First-principles data

When cubic perovskite Br<sub>3</sub>GeRb is calculated with DFT-LDA, the calculated band gap is 0.22 eV. In the lab, Br3GeRb (perovskite) shows a band gap of 2.74 eV.
When Sn6SiO8 (space group P63mc) is calculated with r²SCAN, the calculated band gap is 1.96 eV.
When Se<sub>2</sub>Si (space group P6<sub>3</sub>/mmc) is calculated with HSEsol, the calculated band gap is 0.00 eV. Measurements on Se2Si (phase not stated) find a band gap of 2.4 eV.
We ran r²SCAN on Br<sub>4</sub>Cd<sub>3</sub>Cl<sub>2</sub> (space group P-1) ((100) plane strained biaxially by -1.2%) and found that its mean electron effective mass is 0.31 electron masses.